[rev-vdW-DF2] 6-atom cluster of indium on an α-cristobalite SiO2(101) slab terminated with 4.9 single silanols nm⁻², lowest form found, unreacted with the surface (remark: the same calculation in r2SCAN+rVV10 missed its lab check; a larger cell may hold a lower, longer shape): energy to split into supported clusters of 4 and 2 atoms = 2.15 eV
[LAK on r²SCAN geometries] amorphous Ga-Zn mixed oxide with a molar Ga-to-Zn ratio of 1:1, Zn atom (bonded to 4 O; 3.65 Å from the defect) at an O vacancy holding one H (charge -1; as H on metal; the missing O was bonded to 2 Ga and 2 Zn; nearest metals Ga at 1.5 Å, Ga at 1.6 Å, Zn at 1.9 Å, Zn at 2.4 Å and Zn at 2.9 Å) (remark: such values missed their lab check; a learned potential made the glass; metals trap two of the electrons, and in HSE06 such forms are almost never as stable as charge +1): electric quadrupole interaction constant C_Q(⁶⁷Zn) = -22.1 MHz
[r²SCAN+rVV10] one helium atom on suspended monolayer 1H-WS2 with a single top-side sulfur vacancy, in its physisorption well on the upper side: total magnetization = 0.00 μ_B
[r²SCAN+rVV10] pristine (001) facet of C54-type TiSi2, surface Ti atom (bonded to 8 Si, and to N of the adsorbate; 0.1 Å above the adsorbate-free surface's top heavy atom) beside intact adsorbed SiMe2(NMe2)2, coverage 0.64 per nm² (remark: the thin slab distorts; the surface is metastable, as it has a lower form): shortest Ti–Si bond length = 2.57 angstrom, largest bonded Ti–Si distance = 2.98 angstrom, interatomic distance of the Ti-N bond (substrate to adsorbate) = 2.47 angstrom
[r²SCAN+rVV10] substrate-free HfO2 film 6 cation layers thick, cut parallel to the (101) plane of the tetragonal P42/nmc crystal, indexed on a 3.6 × 3.6 × 5.2 Å cell, bare, doped with 2 Sc for Hf and 1 O vacancy per 45 Å² cell, dopants in the second cation layer (remark: not checked against measurements; the doped film is only metastable; the k-mesh can miss a band edge): ionization energy of the surface near the dopants = 6.23 eV, ionization energy (IE) on the side opposite the dopants = 7.16 eV, surface electron affinity on the side of the slab closer to the dopants = 1.79 eV, electron affinity Eea of the film face away from the dopants = 2.71 eV, calculated electronic band gap (counting any surface states) = 4.44 eV
[rev-vdW-DF2] reaction AlH3Cl* + TiCl3* → TiHCl3* + AlH2Cl* on the Al-terminated Al3Ti(110) surface (remark: this method missed its lab check; the saddle is only one stage's, and another may be higher; DFT didn't follow the whole path): activation barrier with respect to the separately adsorbed reactants = 0.53 eV
[DD-PBE0 on HSE06 geometries] AlN, aluminum vacancy, charge -1, spin 1, about Cs symmetry, nucleus: Al with 4 N at 1.87 to 1.93 Å, 1.87 Å from the atom with the most spin, mean of 2 alike: ²⁷Al CQ = 6.30 MHz, net unpaired spin inside the atomic Voronoi polyhedron = -0.003 electrons
[ωB97M-V/SMD//B3LYP-D4] process H2O2 + In(OH)2(SbH2)(H2O) → H2O + In(OH)2(OSbH2)(H2O) in the aqueous phase, undissociated molecules at 1 mol/L in pure water, no explicit solvent (remark: checked against only a few measurements): reaction Gibbs energy ΔrG at 25 °C = -285.9 kJ mol⁻¹, ΔrE (electronic) = -294.6 kJ mol⁻¹